Calculated properties

With r2SCAN, we obtain for ZrTi2N3 (space group C2/m) a ΔEf of -1.93 eV per atom.
With PET-OMat-S (machine-learned potential), we obtain for CdZn3Se2Te2 (space group P3m1) a ΔEf of -0.53 eV per atom.
With r²SCAN-L, we obtain for Pb₂HgSnTe₃Se (space group Pm) (remark: doubtful: it includes the strain energy of another functional's geometry) a ΔEf of -0.35 eV per atom.
Calculations on ZnIn8 (space group I4/mmm) with r2SCAN (remark: doubtful: it includes the strain energy of another functional's geometry) yield a ΔEf of 0.05 eV per atom.
Calculations on ordered Hf₀.₅Ti₀.₅NiSi₀.₂₅Ge₀.₇₅ (space group Cm) with HSE06 yield a ΔEf of -0.81 eV per atom.
With r²SCAN+rVV10, we obtain for Zr₂RhAu₆ (space group C2/m) (remark: doubtful: it includes the strain energy of another functional's geometry) a ΔEf of -0.49 eV per atom.
Calculations on Ag2Te3 (space group Immm) with MS-B86bl (remark: doubtful: it includes the strain energy of another functional's geometry) yield a ΔEf of 0.01 eV per atom.
Calculations on Al2Se2Te (space group I41md) with WC (remark: doubtful: it includes the strain energy of another functional's geometry) yield a ΔEf of -0.70 eV per atom.
Calculations on Nb₂Ta₂VAl (space group C2/m) with mBEEF yield a ΔEf of -0.05 eV per atom.
With GAM, we obtain for AuCuGe4P4 (space group P2/c) a ΔEf of 0.29 eV per atom.
Calculations on RbBaRhF₆ (space group F-43m) with HSE06 yield a ΔEf of -2.85 eV per atom.
With PET-OMat-S (machine-learned potential), we obtain for Ti₃Ni₂ (space group P4/mmm) a ΔEf of -0.30 eV per atom.
With PBEsol, we obtain for LaY5N6 (space group C2/m) a ΔEf of -1.74 eV per atom.
Calculations on KAgRuCl₆ (space group P312) with r2SCAN yield a ΔEf of -1.05 eV per atom.
With LDA, we obtain for BaSeS (space group Cc) a ΔEf of -1.48 eV per atom.
With PET-OMat-S (machine-learned potential), we obtain for ZrNbCo4 (space group F-43m) a ΔEf of -0.23 eV per atom.